Calculated properties

formula	symmetry	case	theory	result
Hf10Ge7	P-31m	V_Ge (q = 0) center (12-fold site), 34-atom cell	HSE12s	DOS within ~0.4 eV of E_F 0.524 states/eV per atom
Ni5FeB6	Amm2	Fe_Ni (q = 0) center (site 2 of 3), 36-atom cell	BEEF-vdW	DOS within ~0.4 eV of E_F 0.393 states/eV per atom; spin polarisation near the Fermi level -12.00 %; total magnetization of the cell 4.144 Bohr magnetons; largest atomic spin magnetic moment 1.058 Bohr magnetons